{"compound": "beta-Ge3N4", "space_group": "P63/m", "system": "-0.75% uniaxial strain along [1-100]", "method": "PBEsol", "cell volume per atom [Å^3/atom]": 12.3}
{"compound": "Ti2Cl3I3", "space_group": "Pm", "method": "PBE+D3(BJ)", "remark": "doubtful", "DOS near EF (about ±0.2 eV) [states/eV per atom]": 0.509, "degree of spin polarisation around EF [%]": 38.57}